neutral Al atom interacting with a neutral V atom in vacuum, ΔE = E_pair − ΣE_atom, lowest electronic state identified
functional: scalar-relativistic LDA
remark: not checked against measurements
pair interaction energy at an interatomic distance of 0.45 Å: 872.1 eV
pair interaction energy at an interatomic distance of 0.5 Å: 641.9 eV
pair interaction energy at an interatomic distance of 0.6 Å: 376.3 eV
pair interaction energy at an interatomic distance of 0.7 Å: 240.1 eV
pair interaction energy at an interatomic distance of 0.8 Å: 159.2 eV
pair interaction energy at an interatomic distance of 0.9 Å: 103.3 eV

neutral Kr atom interacting with a neutral Hg atom in vacuum, ΔE = E_pair − ΣE_atom, lowest electronic state identified
functional: scalar-relativistic MP2
remark: not checked against measurements
pair interaction energy at an interatomic distance of 1.8 Å: 11.62 eV
pair interaction energy at an interatomic distance of 2 Å: 6.045 eV
pair interaction energy at an interatomic distance of 2.2 Å: 3.226 eV
pair interaction energy at an interatomic distance of 2.4 Å: 1.726 eV
pair interaction energy at an interatomic distance of 2.6 Å: 0.905 eV
pair interaction energy at an interatomic distance of 2.8 Å: 0.452 eV